Calculated properties

Ir(111), with a quarter layer of O in fcc hollows (2×2), Ru atom (in C7H9Ru; bonded to 5 C, and to O and 3 Ir of the surface) of the adsorbed product of the step Ru(EtCp)2 → Ru(EtCp)* + EtCp*, coverage 0.98 per nm² by r2SCAN+rVV10 (remark: the product may have lower forms) → minimum Ru–C bond length 2.18 Å, longest Ru-C bond distance 2.21 Å, Ru(adsorbate)-O(surface) bond distance 2.01 Å, distance from Ru to the nearest surface Ir atom 2.58 Å, length of the longest bond from ruthenium to surface iridium 2.63 Å, vertical distance above the highest heavy atom of the adsorbate-free surface 0.8 Å